Calculated properties

When the etch step (*Ge)(*Si)(*SiH)SiH + HCl(g) → (*Ge)(*Si)SiHCl + *SiH2 (HCl breaking the Si-Si dimer bond; Ge in place of one of the site's Si neighbours) on Si(100)-(2×1), with one H on each dimer atom (1.18 nm² cell) is calculated with r2SCAN+rVV10, the zero-point correction to the adsorption energy before reaction is 0.03 eV and the zero-point correction to the reaction energy (from the separated reactants to the product) is 0.07 eV.

We ran LDA + Landauer transport on fcc iridium(111) electrodes sandwiching roughly 10 Å of melt-quenched Ti<sub>2</sub>ON (lowest in energy of 3 small cells sampled, bottom-to-top listing, close-packed rows in parallel, both electrodes aligned) (remark: the same calculation in r2SCAN missed its lab check on sharp joins of pure metals; a learned potential made the glass; its magnetic state is unsure) and found that its specific resistance is 5.01 fΩ m², its mean electron reflection probability is 90.7 % and its Landauer conductance per area is 0.1809 ×10¹⁵ S/m².

When the gas-phase reaction InH2Br → InH + HBr is calculated with transition-state theory on ωB97M-V//PBE0-D3(BJ) (remark: not checked against measurements), the log10 of the high-pressure rate constant in s⁻¹ (200 °C) is -7.5, the log10 of the high-pressure rate constant in s⁻¹ (300 °C) is -3.8 and the log10 of the high-pressure rate constant in s⁻¹ (400 °C) is -1.2.

We ran ωB97M-V//r2SCAN+rVV10 on the etch reaction LiF(s) + HCl(g) → LiCl(g) + HF(g) of bulk LiF (Fm-3m) (remark: only r2SCAN+rVV10 has a lab check's verdict) and found that its overall reaction energy per atom removed is 2.55 eV.